First-principles data

AgAs2O6 in C2/m, monoclinic (bands: r2scan) was studied in r²SCAN, where its width W of the frontier d bands equals 1.27 eV, its strongest hopping in the frontier d bands equals 0.144 eV and its spread of the frontier d orbitals' levels equals 0.00 eV.